DFT results

Compound & Symmetry & Case & Theory & Remark & Result \\
\hline
2H-molybdenum ditelluride & - & titanium interstitial & DFT-HSE06 & - & d_min(Ti–Te), q = +2 2.79 Å; d_min(Ti–Mo), q = 0 2.42 Å; d_min(Ti–Mo), q = -1 2.59 Å; d_min(Ti–Mo), q = -2 2.63 Å \\
a 2-atom Pd cluster on β-Si3N4(10-10) with 4.5 NH2 and 4.5 NH per nm² & - & unreacted with the surface & HSE06+D3(BJ)//r2SCAN+rVV10 & the same calculation in r2SCAN+rVV10 missed its lab check & E_upright/heaped − E_flat 0.40 eV \\
rhodium metal (Rh) & Fm-3m & atomic N adsorbate on the (111)-oriented surface, N* on the step hcp site, N–Rh bonds: 1 to the step edge and 2 to the terrace, one adsorbate per 8.0 Å step length, non-reconstructed (332) vicinal slab, 12.3 Å terraces, close-packed B-step with a triangular microfacet & DFT-PBEsol & - & Δz above the unrelaxed step-edge atoms 0.95 Å; lateral position relative to the bulk-terminated step edge (lower-terrace side positive) -1.53 Å; minimum N-Rh distance 1.87 Å \\
monoclinic hafnia & P2_1/c & yttrium at the hafnium position adjacent to the lithium interstitial, charge -1, spin 1/2, about C1 symmetry, nucleus: Hf with 7 O at 2.08 to 2.26 Å, 3.21 Å from the atom with the most spin & DFT-HSE06 & this charge is never the stable one & net unpaired spin inside the atomic Voronoi polyhedron 0.155 electrons; local s-channel spin population (PAW-sphere projection) 0.001 electrons; Np↑ − Np↓ in the atom's PAW sphere 0.003 electrons; integrated d spin density inside the atomic PAW sphere 0.125 electrons \\
ruthenium aluminide (RuAl) & Pm-3m & atomic O adsorbate on the (110)-oriented surface, bulk-terminated (5 4 -1) vicinal surface with [1-11] steps and 10.9 Å wide terraces, O in a step site with 10.3 Å of step per O, coordinated to 1 Al of the step edge, 1 Al of the terrace and 1 Ru of the step edge & RPBE on rescaled PBEsol geometries & not checked against measurements & energy relative to the most stable terrace site -0.01 eV \\
InF3 (bulk) & R-3c & etch reaction InF3(s) + 2 CH3CN(g) → InF3(CH3CN)2(g) & r2SCAN+rVV10 & - & overall reaction energy per removed atom 1.82 eV \\
gaseous Ru(CH3CH(CH3)O)Cl3 & - & - & ωB97M-V//ωB97X-D3(BJ) & - & ET − ES 29.7 kJ/mol \\
amorphous In-Ga-Zn-O (In:Ga:Zn = 2:1:1) & - & O atom (bonded to 3 In; 2.80 Å from the defect) at an O vacancy holding two H (charge +2; as one H on metal and a hydroxyl; the missing O was bonded to 1 In, 2 Ga and 1 Zn; nearest metals Ga at 1.7 Å, Zn at 2.0 Å, In at 2.2 Å, Ga at 2.9 Å and In at 3.8 Å) & LAK on r2SCAN geometries & such values missed their lab check; a learned potential made the glass & ¹⁷O quadrupole coupling constant (C_Q) -3.10 MHz \\
hexagonal boron nitride & - & aluminum at the boron position, at the measured lattice, charge -1, spin 1/2, about Cs symmetry, nucleus: N with 2 B at 1.41 Å and 1 Al at 1.79 Å, 3.34 Å from the atom with the most spin & PBEsol on HSE06 geometries & this charge is never the stable one & ¹⁴N isotropic hyperfine coupling constant 11.3 MHz; dipolar hyperfine coupling T of ¹⁴N (A∥ = A_iso + 2T) 2.31 MHz; quadrupolar coupling constant CQ for nitrogen-14 -2.44 MHz; net unpaired spin inside the atomic Voronoi polyhedron 0.047 electrons \\
the aqueous cleavage of the Si-O bond of Si(NH2)2(OH)-OSiH3 (a cluster model of silicon oxynitride) by F⁻ with NH4⁺ & - & 3 further explicit waters, etchant at 1 mol/L, its parts already together, associative path & ωB97M-V/SMD//B3LYP-D4 & this method missed its lab check & relative electronic energy of intermediate 3 (adduct, separated reactants as zero) -114.4 kJ/mol; electronic energy of TS4 (Si–O bond cleavage) relative to the separated reactants -35.3 kJ/mol; relative electronic energy of the product complex (separated reactants set to zero) -68.7 kJ/mol \\
Nb substituting for Rh at the Σ5 (310)[001] symmetric tilt grain boundary in RhAl with the CsCl structure & - & A = 0.84 nm² per solute & DFT-PBEsol & not checked against measurements & effect of solute on work of separation, per solute atom, Rice-Wang (positive = cohesion-enhancing, negative = embrittling), without solute rearrangement to other surface sites 0.93 eV \\
α-cristobalite SiO2(101) bearing 4.9 Si–H bonds per nm² & - & one impact of a neutral 25 eV Ar atom, impinging normally, impact parameters 0.66 Å (H, 0.8 Å above the top) and 1.16 Å (Si, 0.5 Å below the top), slab 0 K, at the peak-force instant for the projectile & r2SCAN+rVV10 on r2SCAN geometries & not checked against measurements; one trajectory, not a mean & potential energy U, with U = 0 for the slab at rest and the projectile infinitely far away 13.29 eV \\